{"compound": "gaseous InCl2(hfac)⁻", "system": "doublet, anion of: dichloro(hexafluoroacetylacetonato)indium", "method": "ωB97X-D3(BJ)", "distance from the indium centre to a ligand chlorine atom [Å]": 2.340, "distance from the indium centre to a ligand oxygen atom [Å]": 2.046, "angle Cl-In-Cl [degrees]": 112, "Cl–In–O angle [degrees]": 112, "angle O-In-O [degrees]": 96}
{"compound": "the reactant complex of the gas-phase protolysis InCl3 + PH3 → In(PH2)Cl2 + HCl", "system": "singlet", "method": "ωB97X-D3(BJ)", "distance between the In and Cl atoms whose bond is broken in the reaction [Å]": 2.32, "bond order (Mayer) of the In–Cl bond broken on going from reactants to products": 0.97, "distance between the H and P atoms whose bond is broken in the reaction [Å]": 1.41, "bond order (Mayer) of the H–P bond broken on going from reactants to products": 0.96, "In–P distance (bond formed in the reaction) [Å]": 2.64, "indium-phosphorus bond order from Mayer analysis for the bond that the reaction forms": 0.45}